Computed values

PdIn(1 0 0) (space group C2/m, monoclinic), 12.2 Å film
functional: HSE
density of electronic states g(E) within roughly 0.2 eV on either side of the Fermi level: 0.381 states/eV per atom

Ni₂AgSi, thin (110)-oriented layer, about 8 Å thick (on the ordered crystal's own axes), with Cu for the outermost Ag
functional: HSE
density of electronic states g(E) within roughly 0.2 eV on either side of the Fermi level: 0.262 states/eV per atom

Heusler NbCo2Al (space group Fm-3m), (110) surface, 4.2 Å film
functional: HSE
density of electronic states g(E) within roughly 0.2 eV on either side of the Fermi level: 0.209 states/eV per atom
spin polarization P close to the Fermi level: 6.67 %
maximum spin magnetic moment on a single atom: 1.539 Bohr magnetons

CaBi (space group P4/mmm, tetragonal)
functional: r²SCAN
density of electronic states g(E) within roughly 0.2 eV on either side of the Fermi level: 0.341 states/eV per atom
avg. Fermi velocity vF: 11.53 10⁵ m/s

HfTiNiSi₃(0 1 0) (space group Amm2, orthorhombic), 7.4 Å film
functional: mBEEF
density of electronic states g(E) within roughly 0.2 eV on either side of the Fermi level: 0.641 states/eV per atom

Ta2NbMo3 (space group P4/mmm), (110) surface, 9.0 Å film
functional: TASK
density of electronic states g(E) within roughly 0.2 eV on either side of the Fermi level: 0.764 states/eV per atom

MgHfAs₂ (space group R3̄m, rhombohedral)
functional: TM
density of electronic states g(E) within roughly 0.2 eV on either side of the Fermi level: 0.186 states/eV per atom
avg. Fermi velocity vF: 6.067 10⁵ m/s

Ga-III (space group I4/mmm), (101) surface, 9.5 Å film
functional: r²SCAN
remark: doubtful
density of electronic states g(E) within roughly 0.2 eV on either side of the Fermi level: 0.267 states/eV per atom

MgGaAs(0 0 1) (space group C2, monoclinic), 7.5 Å film
functional: r²SCAN
density of electronic states g(E) within roughly 0.2 eV on either side of the Fermi level: 0.049 states/eV per atom

Rh₃Cu(112̄0) (space group P6̄m2, hexagonal), 5.3 Å film
functional: HSE
density of electronic states g(E) within roughly 0.2 eV on either side of the Fermi level: 0.748 states/eV per atom

Rh₂Ga₂Ge (space group P3̄m1, trigonal)
functional: GGA-PBEsol
density of electronic states g(E) within roughly 0.2 eV on either side of the Fermi level: 0.522 states/eV per atom
GH: 47.44 GPa
E_Hill: 129.4 GPa
elastic tensor component C11: 215.3 GPa
elastic tensor component C12: 115.2 GPa
elastic tensor component C13: 134.1 GPa

GdCd₃(101̄0) (space group P6₃/mmc, hexagonal), 11.4 Å film
functional: HSE
remark: doubtful
density of electronic states g(E) within roughly 0.2 eV on either side of the Fermi level: 0.551 states/eV per atom

Nb2GaN (space group P63/mmc)
functional: r²SCAN
density of electronic states g(E) within roughly 0.2 eV on either side of the Fermi level: 0.389 states/eV per atom

Hf3Ru2Pd, (101) film, about 12 Å thick ({310} on the underlying cubic axes), with Os for the outermost Ru
functional: HSE12s
density of electronic states g(E) within roughly 0.2 eV on either side of the Fermi level: 0.500 states/eV per atom

YPt₂Al(112̄0) (space group R3̄m, rhombohedral), 4.3 Å film
functional: GGA-PBEsol
remark: doubtful
density of electronic states g(E) within roughly 0.2 eV on either side of the Fermi level: 0.337 states/eV per atom

Au₂Cu₃Al₂(0 0 1) (space group C2/m, monoclinic), 12.6 Å film
functional: r2SCAN+SOC
density of electronic states g(E) within roughly 0.2 eV on either side of the Fermi level: 0.364 states/eV per atom